1. SiH₂I₂ on the Si-terminated (112) surface of tetragonal MoSi₂ bearing 2.4 (CH₃)₃CN species per nm², slab cell with a surface area of 1.65 nm²: r2SCAN+rVV10//rev-vdW-DF2 (remark: the same calculation in rev-vdW-DF2 missed its lab check on clean surfaces; the clean surface's cell may differ in width) weakening of adsorption relative to the clean surface (positive if weaker) 0.22 eV
2. clean Co(0001), reaction AlCl3 → AlCl2* + Cl* (dissociative adsorption), in-plane supercell area 0.84 nm²: r2SCAN+rVV10 (remark: not checked against measurements; other bonds change too) overall reaction energy, from the separated reactants to the product -2.46 eV
3. HfO2/SiO2 on Si(001), interstitial H (charge -1; 0.9 Å into the Si from the Si/SiO2 interface at the channel's upper face; nearest its centre are H at 0.0 Å, Si at 1.6 Å and O at 2.3 Å) in a stack: PBEsol on HSE06 geometries (remark: atoms' shifts narrowly missed their lab check; one small model of the interface) defect-induced Si 2p core-level binding energy shift (initial-state approximation, mean of 2 atoms at 3.0 Å from the defect centre) -0.40 eV, initial-state shift in the 2p binding energy of one silicon atom caused by the defect centered 3.2 Å away -0.27 eV, initial-state shift in the 2p binding energy of one silicon atom caused by the defect centered 3.3 Å away -0.27 eV, initial-state shift in the 1s binding energy of one oxygen atom caused by the defect centered 3.3 Å away -1.02 eV, initial-state shift in the 2p binding energy of one silicon atom caused by the defect centered 3.4 Å away -0.50 eV, initial-state shift in the 2p binding energy of one silicon atom caused by the defect centered 3.6 Å away -0.25 eV
4. hydroxylated hexagonal (wurtzite) ZnO(101̄0) with terminal OH at 3.0, bridging OH at 3.0 and H₂O at 3.0 per nm², surface Zn atom (bonded to 4 O, and to 2 O of the adsorbate; 1.2 Å below the adsorbate-free surface's top heavy atom) beside reacted acetylacetone (enol) (split into C5H7O2 (on Zn) and H (on O)), adsorbed at an areal density of 0.75/nm²: PBEsol ΔSCF on r2SCAN+rVV10 geometries (remark: other products may be lower) Zn 2p3/2 relative binding energy (substrate line set to zero) 0.04 eV
5. Ru (P6$_3$/mmc, hexagonal), defect pair of copper and off-center fluorine, each replacing one ruthenium atom,, separated by 3.57 Å, their lattice sites by 4.27 Å, 3 host atoms adjacent to both, 3 Ru around F, 96-site supercell: r2SCAN meta-GGA change in relaxation volume upon pair formation -0.2 Å³, greatest distance moved by a host atom 0.05 Å, Cu Bader charge 0.06 e, minimum Cu-Ru distance 2.64 Å, Cu off-site displacement 0.00 Å, F Bader charge -0.67 e
6. amorphous InGaZnO_x (In/Ga/Zn molar ratio 3/2/1), O atom (bonded to 1 In and 2 Ga; 2.83 Å from the defect) at an O vacancy (charge 0; the missing O was bonded to 1 In, 1 Ga and 1 Zn; nearest metals Zn at 1.6 Å, Ga at 1.6 Å, In at 2.2 Å, Ga at 3.2 Å and Ga at 3.7 Å): r2SCAN meta-GGA (remark: not checked against measurements; a learned potential made the glass; with the core hole its sign may differ) O 1s BE shift (initial state only) vs. mean O BE of the defect-free film 0.24 eV, initial-state oxygen 1s core-electron binding energy minus that of the same atom without the defect 0.04 eV
7. fragmentation of adsorbed Si₃H₈ into adsorbed SiH₃SiHSiH₃ and one hydrogen adatom on the Si-terminated (112) face of tetragonal WSi₂ with silicon predeposited at an areal density of 9.6 atoms/nm², slab cell with a surface area of 1.24 nm²: rev-vdW-DF2 (remark: this method missed its lab check on clean surfaces' barriers; the surface itself rearranges) reverse activation barrier from the separately adsorbed products 1.18 eV
8. amorphous ternary oxide containing indium and gallium in a mole ratio of 1 to 5, Ga atom (neighbours O at 1.82, 1.84, 1.89 and 1.91 Å; nearest metal Ga at 2.95 Å), defect-free, melt-quenched sample 5: r2SCAN meta-GGA (remark: not checked against measurements; a learned potential made the glass) Ga 1s BE shift (initial state only) vs. mean Ga BE of the defect-free film 0.09 eV
9. reaction Sc(MeCp)3* → Sc(cyclo[C(CH2)CHCHCHCH])(MeCp)2* + H* on Al/Sc-terminated Al3Sc(111) precovered with 6.9 CH3 per nm², slab cell with a surface area of 2.03 nm²: RPBE//rev-vdW-DF2 (remark: the surface itself rearranges; the layer rearranges into a higher form than its reference, and a lower one may exist; the reactant is unbound in this method, so this means little) activation energy (E_a) relative to the adsorbed reactant state 2.51 eV
10. α-Al2O3 (R-3c), Ga on Al's site next to a vacancy of O, net spin 0 μB at charge 0 and 1 μB at charge -1: r2SCAN meta-GGA (remark: such values missed their lab check) structural relaxation energy of the q = 0 state from the atomic positions of the q = -1 state 1.58 eV, dimensionless Huang–Rhys coupling constant S for the defect relaxing in charge state 0 from its charge -1 geometry 35, energy of the effective phonon mode at charge 0, 1D configuration coordinate for the 0/-1 transition 37 meV, structural relaxation energy of the q = -1 state from the atomic positions of the q = 0 state 1.41 eV, dimensionless Huang–Rhys coupling constant S for the defect relaxing in charge state -1 from its charge 0 geometry 32, energy of the effective phonon mode at charge -1, 1D configuration coordinate for the 0/-1 transition 36 meV
11. Pd_3 supported on non-terminated Ge(100) with a p(2×2) buckled-dimer structure, putative ground state, reactive adsorption included: r2SCAN+rVV10 (remark: this method missed its lab check; an atom lies within the surface; the lowest form lies wholly beneath the top layer; it reacts with the surface, and a lower structure may well be missing; this method wrongly makes the bulk metal magnetic) formation energy per atom relative to the bulk metal 0.04 eV
12. GaF₃(011̄2), fivefold site, reaction Ga(OiPr)3* → Ga vacancy + Ga(OiPr)3(g) at a top Ga atom (originally bonded to 5 F), 2.01 nm² slab cell: rev-vdW-DF2//r2SCAN+rVV10 (remark: not checked against measurements; a state is an ion pair, not a neutral adsorbed molecule; a state may be metastable) desorption energy of the volatile etch product 3.98 eV